DFT results

compound & symmetry & case & method & remark & b(⁹¹Zr) (axial hf coupling, A∥ = a + 2b) [MHz] \\
\hline
monoclinic zirconia & No. 14 & Ni replacing Zr (NiZr), charge +1, spin 1/2, about C1 symmetry, nucleus: Zr with 7 O at 2.03 to 2.47 Å, 2.47 Å from the atom with the most spin & DD-PBE0 on HSE06 geometries & hardly checked against measurements for such a metal; a lower, rearranged state exists; the isotropic part lacks core polarization & 0.33 \\
m-hafnium oxide & - & Zr-Al pair (ZrHf–AlHf), charge 0, spin 1/2, about C1 symmetry, nucleus: Zr with 7 O at 2.05 to 2.42 Å, part of the defect, 4.75 Å from the atom with the most spin & r2SCAN on HSE06 geometries & a lower, rearranged state exists; the isotropic part lacks core polarization; in a test radical the isotropic part was over 25% off the all-electron value & -0.11 \\
ordered Hf$_{0.5}$Zr$_{0.5}$O$_2$ & No. 7 & Ta replacing Hf (TaHf), polar orthorhombic phase, Hf and Zr in alternate (001) planes, charge -1, spin 1, about C1 symmetry, nucleus: Zr with 7 O at 2.05 to 2.33 Å, 3.36 Å from the atom with the most spin & PBEsol on HSE06 geometries & hardly checked against measurements for such a metal; the isotropic part lacks core polarization & -0.80 \\
α-quartz silica & - & Zr-C pair (ZrSi–CSi), charge +1, spin 1/2, about C1 symmetry, nucleus: Zr with 4 O at 1.90 to 2.07 Å, part of the defect, 2.98 Å from the atom with the most spin & DD-PBE0 on HSE06 geometries & the isotropic part lacks core polarization & -0.08 \\
beta-Ga2O3 & C2/m & Zr on Ga's site next to interstitial O, charge 0, spin 1/2, on the Ga site with 6 O at a mean 2.00 Å, about C1 symmetry, nucleus: Zr with 7 O at 2.05 to 2.24 Å, part of the defect, 2.08 Å from the atom with the most spin & hybrid DFT (HSE06) & this charge is never the stable one; the isotropic part lacks core polarization & -0.71 \\
alpha-Al2O3 & R-3c & C on O's site next to Zr on Al's site, charge 0, spin 1/2, about C1 symmetry, nucleus: Zr with 5 O at 2.00 to 2.18 Å and 1 C at 2.04 Å, part of the defect, 2.04 Å from the atom with the most spin & PBEsol on HSE06 geometries & the isotropic part lacks core polarization & -25.8 \\
zircon (ZrSiO$_4$) & - & missing Zr atom (VZr), charge -1, spin 1/2, about C1 symmetry, nucleus: Zr with 8 O at 2.11 to 2.29 Å, 4.22 Å from the atom with the most spin & hybrid DFT (HSE06) & this charge is never the stable one; the state is in doubt; the isotropic part lacks core polarization & -0.13 \\
aluminum nitride & - & Zr replacing Al (ZrAl), charge 0, spin 1/2, about Cs symmetry, nucleus: Zr with 5 N at 2.06 to 2.74 Å, part of the defect and with the most spin & DD-PBE0 on HSE06 geometries & hardly checked against measurements for such a metal; the orbital term is left out, and may be large; the isotropic part lacks core polarization & 18.6 \\